DFT results

## anti-NiAs-type NbN
r2SCAN meta-GGA results
redness a* less yellowness b*: 5.9

## Ac5GaTe4 [I4/m]
r2SCAN+rVV10 results
redness a* less yellowness b*: -2.4

## AlTa3N4 [Pm-3m]
r2SCAN meta-GGA results
redness a* less yellowness b*: -4.9

## Ho5Tl2Sb2 [Cmce], wavelength: 633, thickness: 10
GGA-PBEsol results
redness a* less yellowness b*: 0.0

## La3BiTe2 [Cmmm, no. 65]
r2SCAN meta-GGA results
redness a* less yellowness b*: 3.6

## Sr2PtZn3 [Fmmm]
r2SCAN meta-GGA results
redness a* less yellowness b*: -15

## YNiGeSi [Cmcm, no. 63]
r2SCAN meta-GGA results
redness a* less yellowness b*: -2.0

## Sc2InS [R-3m, no. 166]
r2SCAN+rVV10 results
redness a* less yellowness b*: -10.9

## InSbS2 [R-3m, no. 166]
r2SCAN+rVV10 results
redness a* less yellowness b*: -10.1

## Ta3AlC2 MAX phase
r2SCAN meta-GGA results
redness a* less yellowness b*: -6.7

## Ni3GeS [Pnma, no. 62], wavelength: 633, thickness: 10
r2SCAN+rVV10 results
redness a* less yellowness b*: -4.9

## RbSn2Sb2 [R-3m]
r2SCAN+rVV10 results
redness a* less yellowness b*: 13.6

## ZrFe3Ge2 [P63/mmc, no. 194]
r2SCAN meta-GGA results
redness a* less yellowness b*: -4.8

## FeSn4 [P4/mmm, no. 123]
r2SCAN meta-GGA results
redness a* less yellowness b*: 1.0

## Fe2Co3Ga [P-3m1, no. 164]
r2SCAN meta-GGA results
redness a* less yellowness b*: -2.6

## HfTi5C3 [C2/m, no. 12]
r2SCAN meta-GGA results
redness a* less yellowness b*: -1.0